First-principles data

rhombohedral Zr3MoC4 (R-3m), point defect B_{C} (next to 3 Mo and 3 Zr), x_B = 6.25% | DFT-PBEsol | density of states within about 0.4 eV of the Fermi energy 0.269 states/eV per atom